ordered Ge₀.₇₅Si₀.₂₅O₂ in C2, no. 5, In replacing Ge (site 2 of 2), on 1 of 6 sublattice sites by PBEsol -> calculated width of the largest electronic gap close to E_F 3.430 eV, calculated energy gap between occupied and unoccupied states 0.000 eV